formula  space group  theory  TASK-calculated energy separation between the lowest direct gap and the fundamental gap [eV]
Cd2GeS4  #82  TASK  0.03
NbBO4  #141  TASK  0.02
chalcopyrite MgGeAs2  -  TASK  0.00
Ga2SiS  I-42d  TASK  0.23
Li2WS4  #121  TASK  0.30
R-Nb2O5  -  TASK  0.63
ordered Mg0.8Zn0.2Se  #36  TASK  0.00
AgCd2InS4  #31  TASK  0.00